Calculated properties

SnKCl2F (space group P21/m, no. 11)
functional: r2SCAN+rVV10 shifted to the HSE06 gap
E_onset (direct absorption, α = 1/μm): 4.27 eV
calculated energy difference ΔE (absorption onset minus band gap): 0.31 eV
E_onset (direct absorption, α = 10/μm): 4.62 eV
optical absorption coefficient for vertical transitions at a wavelength of 589 nm: 0.00 per μm
ideal solar cell efficiency η (thickness L = 0.5 μm, direct absorption): 0.0 %

AgCd2IO6 (space group R3)
functional: r²SCAN
mean Bader basin volume V_Bader of Ag: 17.9 Å³
mean Bader basin volume V_Bader of Cd: 15.0 Å³
mean Bader basin volume V_Bader of I: 8.8 Å³
mean Bader basin volume V_Bader of O: 13.0 Å³

cesium strontium neptunium chloride (CsSrNpCl6) (space group P-31c, no. 163)
functional: r2SCAN+rVV10
total magnetic moment per atom: 0.4 μ_B/atom

Mn2VO7P (space group Cm, no. 8)
functional: r2SCAN+U
elastic modulus c46: 2.3 GPa

AmNa2AtO6 (space group R-3, no. 148)
functional: r²SCAN
volume per atom: 14 Å3/atom

manganese rhodium telluride (MnRhTe4) (space group P2/m, no. 10)
functional: r2SCAN+rVV10
maximum spin moment within an atomic sphere: 3.61 Bohr magnetons

Ba3BiPd2O9 (space group C2/c)
functional: HSE
calculated energy gap: 0.0 eV

cobalt ruthenium selenide (Co8RuSe8) (space group Fm-3m, no. 225)
functional: r²SCAN
density of states at the Fermi level: 0.40 per eV per atom

thulium nickel boride (Tm2Ni3B6) (space group Cmmm, no. 65)
functional: r²SCAN
bulk elastic modulus: 204 GPa

Ni-Pd-Pt compound Ni2PdPt (space group Pmmm, no. 47)
functional: r²SCAN
volume magnetization μ0M: 0.56 T
spin polarization at the Fermi level: -71 %

BaPbMgBr6 (space group P-31c)
functional: r2SCAN+rVV10
hull distance: 71 meV atom⁻¹
energy of cohesion: 3.48 eV/atom
volumetric mass density: 4.46 g/cm³
formation energy with SOC: -1.669 eV/atom

Y-Zr-Ga compound YZrGa (space group I4/mmm, no. 139)
functional: r²SCAN
mean net atomic charge of Y from Bader analysis: 1.55 e
mean net atomic charge of Zr from Bader analysis: 0.54 e
mean net atomic charge of Ga from Bader analysis: -2.09 e

C18H26CuN4O4S2 (space group P-1, no. 2)
functional: r2SCAN+rVV10 shifted to the HSE06 gap
E_onset (direct absorption, α = 1/μm): 4.64 eV
calculated energy difference ΔE (absorption onset minus band gap): 0.81 eV
E_onset (direct absorption, α = 10/μm): 5.14 eV
optical absorption coefficient for vertical transitions at a wavelength of 589 nm: 0.00 per μm
ideal solar cell efficiency η (thickness L = 0.5 μm, direct absorption): 0.0 %

Ca5Ge2Te2 (space group Cmce)
functional: r2SCAN+rVV10
electric field gradient Vzz at Ge: 14.8 ×10²¹ V/m²
electric field gradient asymmetry η at the germanium nucleus: 0.01
Ge quadrupolar coupling magnitude: 70.3 MHz
highest-frequency Ge NQR line: 11.7 MHz
electric field gradient Vzz at Te: 4.70 ×10²¹ V/m²
electric field gradient asymmetry η at the tellurium nucleus: 0.96

Ta2V2C3 (space group C2/m)
functional: r²SCAN
ωp: 4.19 eV
vF,rms: 3.90 ×10⁵ m/s
figure of merit ρ0λ: 11.8 ×10⁻¹⁶ Ω m²
minimum unscreened plasma frequency: 3.67 eV
largest principal plasma frequency: 4.44 eV
ρ0λ along the best axis: 10.6 ×10⁻¹⁶ Ω m²

strontium silver silicide (SrAgSi) (space group P-6m2, no. 187)
functional: r²SCAN
product of resistivity and electron mean free path along the least favourable axis: 19.6 ×10⁻¹⁶ Ω m²

RbMnSe2O8 (space group P-1, no. 2)
functional: r²SCAN
electron DOS mass mde: 15 m0
effective density of states in the conduction band at 300 K: 1.5e+21 per cm³
spacing of the two lowest conduction bands in the spin channel of the CBM: 1.09 eV
valence-band hole effective mass: 5.8 m0
mdh*: 9.0 m0
valence-band effective DOS at 300 K: 6.8e+20 per cm³

Ca-Cu-Zn compound Ca2Cu2Zn (space group C2/c, no. 15)
functional: r²SCAN
Ca 3d partial density of states at the Fermi level per eV per Ca atom: 0.48
Cu 3d partial density of states at the Fermi level per eV per Cu atom: 0.068
Zn 3d partial density of states at the Fermi level per eV per Zn atom: 0.006

CuBO2 (space group I-42d, no. 122)
functional: r²SCAN
electron band mass: 0.54 m0

LiGe2MoO6 (space group C2/c, no. 15)
functional: r2SCAN+U
electron DOS mass mde: 0.47 m0
effective density of states in the conduction band at 300 K: 8.1e+18 per cm³
spacing of the two lowest conduction bands in the spin channel of the CBM: 1.32 eV
valence-band hole effective mass: 48 m0
mdh*: 28 m0
valence-band effective DOS at 300 K: 3.7e+21 per cm³

indium tin sulfide (In10SnS14) (space group Pm, no. 6)
functional: r²SCAN
In–S nearest-neighbor distance: 2.48 angstrom
Sn–S nearest-neighbor distance: 2.71 angstrom

Ba-Rh-Pd compound Ba4RhPd (space group C2/c, no. 15)
functional: r2SCAN+rVV10
elastic modulus c11: 34.0 GPa
elastic modulus c12: 10.5 GPa
elastic modulus c13: 11.8 GPa
elastic modulus c22: 13.3 GPa
elastic modulus c23: 1.9 GPa
elastic modulus c33: 33.9 GPa

Na2UF6 (space group Immm)
functional: r2SCAN+U
maximum spin moment within an atomic sphere: 1.67 Bohr magnetons

Y12Ni5Bi (space group Immm)
functional: r²SCAN
product of resistivity and electron mean free path along the least favourable axis: 40.9 ×10⁻¹⁶ Ω m²
charge-current spin polarization Pj: 5 %

cesium lead fluoride (CsPb2F5) (space group I4/mmm, no. 139)
functional: r2SCAN shifted to the HSE06 gap + SOC
long-wavelength refractive index: 1.83
electronic dielectric constant: 3.33
n(589 nm): 1.87
long-wavelength birefringence: 0.072
birefringence Δn at 589 nm: 0.085
Abbe no.: 24

ordered ZrGe0.5Si0.5 (space group P21/m, no. 11)
functional: r²SCAN
elastic modulus c11: 290 GPa
elastic modulus c12: 72.3 GPa
elastic modulus c13: 75.7 GPa
elastic modulus c22: 239 GPa
elastic modulus c23: 112 GPa
elastic modulus c33: 222 GPa

Ca-Pt-Ga-Al compound Ca2Pt3GaAl4 (space group P-4m2, no. 115)
functional: r²SCAN
per-atom electron population of the occupied Pt(5d) states: 9.1
centroid of the occupied Pt 5d PDOS (EF = 0): -3.87 eV
per-atom electron population of the occupied Ga(4s) states: 1.1
centroid of the occupied Ga 4s PDOS (EF = 0): -7.01 eV
per-atom electron population of the occupied Ga(4p) states: 2.5
centroid of the occupied Ga 4p PDOS (EF = 0): -3.47 eV

Zr-Pd-Au compound Zr2Pd3Au4 (space group C2/m, no. 12)
functional: r²SCAN
unscreened Drude plasma energy: 3.35 eV
lowest bare plasma energy over all polarisations: 3.07 eV
energy of the lowest plasmon mode: 11.37 eV
solar energy absorption of an opaque layer: 47 %
fraction of daylight transmitted by a 10-nm-thick film: 22 %
energy width ΔE of the hyperbolic window: 0.00 eV

LiGaSe2O8 (space group C2/m, no. 12)
functional: r²SCAN
Se–O nearest-neighbor distance: 1.60 angstrom
Ga–O nearest-neighbor distance: 1.93 angstrom
Li–O nearest-neighbor distance: 1.98 angstrom

La-Y-Al compound LaY3Al2 (space group Pmc21, no. 26)
functional: r²SCAN
La 5d partial density of states at the Fermi level per eV per La atom: 1.29
La 4f partial density of states at the Fermi level per eV per La atom: 0.12
Y 4d partial density of states at the Fermi level per eV per Y atom: 0.84
Al 3p partial density of states at the Fermi level per eV per Al atom: 0.36

Rb2SiTe2Se (space group C2/m)
functional: r2SCAN+rVV10
mean Bader basin volume V_Bader of Rb: 30.6 Å³
mean Bader basin volume V_Bader of Si: 13.2 Å³
mean Bader basin volume V_Bader of Te: 55.9 Å³
mean Bader basin volume V_Bader of Se: 41.1 Å³

Ti-V-Rh compound Ti6VRh5 (space group Cmmm, no. 65)
functional: r²SCAN
lightness (L*): 81
CIELAB a*: 1
CIE 1976 b* coordinate: 12
chroma in the CIE L*a*b* colour space: 12